| Formula | Space group | Case | Theory | Result |
|---|---|---|---|---|
| In8 Sn3 | C2/m, monoclinic | - | DFT (r2SCAN) | formation energy relative to the convex hull 75 meV per atom |
| Fe1 Ta1 Zr1 | Imma, orthorhombic | - | r²SCAN with spin–orbit coupling | magnetocrystalline anisotropy constant 1.89 MJ/m³; E_MCA 0.62 meV per magnetic atom |
| Ca4 N4 Ta1 | P-1, triclinic | - | DFT (r2SCAN) | formation energy relative to the convex hull 0.0 meV per atom; cohesion energy 5.24 eV atom⁻¹; formation energy per atom including spin-orbit coupling -1.299 eV atom⁻¹ |
| BaAu2GeSe2S2 | C2 | - | r²SCAN+rVV10 | magnitude of the Au quadrupole coupling constant 563 MHz; highest zero-field quadrupole resonance frequency of the Au nuclei 282 MHz; (Vxx − Vyy)/Vzz at the Ge site 0.86 |
| Cu1 Y3 Zn1 | Cmcm, orthorhombic | - | DFT (r2SCAN) | EFG tensor eigenvalue Vzz for Cu 0.58 ×10²¹ V/m²; (Vxx − Vyy)/Vzz at the Cu site 0.40; magnitude of the Cu quadrupole coupling constant 3.11 MHz; highest zero-field quadrupole resonance frequency of the Cu nuclei 1.59 MHz; EFG tensor eigenvalue Vzz for Zn 0.19 ×10²¹ V/m²; (Vxx − Vyy)/Vzz at the Zn site 0.55 |
| Pd1 Pt2 Sr2 | Immm, orthorhombic | - | DFT (r2SCAN) | EFG tensor eigenvalue Vzz for Pt 28.1 ×10²¹ V/m²; (Vxx − Vyy)/Vzz at the Pt site 0.87 |
| Ba1 Ir1 Mg2 Zn1 | P4/mmm, tetragonal | 193Ir Mössbauer spectroscopy | DFT (r2SCAN) | quadrupole splitting ΔEQ of Ir -1.89 mm/s; EFG tensor eigenvalue Vzz for Ir -12.2 ×10²¹ V/m²; (Vxx − Vyy)/Vzz at the Ir site 0.00 |
| neptunium arsenide | Fm-3m, cubic | - | DFT (r2SCAN) | density of states at the Fermi energy 0.13 per eV per atom |